| crystal | system | functional | remark | XPS chemical shift of Al 2p3/2 from the substrate component [eV] | initial-state part of BE(Al 2p3/2) − BE(substrate Al 2p3/2) [eV] | final-state contribution to the Al 2p3/2 core-level shift relative to the substrate peak [eV] |
|---|---|---|---|---|---|---|
| bare α-Al2O3 (0001) substrate | surface Al atom (bonded to 5 O; 0.7 Å below the adsorbate-free surface's top heavy atom) beside reacted SiCl2 (split into Si (on O) and 2 × Cl (on Al)), coverage 0.73 × 10¹⁴ cm⁻² | r²SCAN ΔSCF on r²SCAN+rVV10 geometries | its lab check passed, but had no case like this; other products may be lower | 0.07 | -0.11 | 0.18 |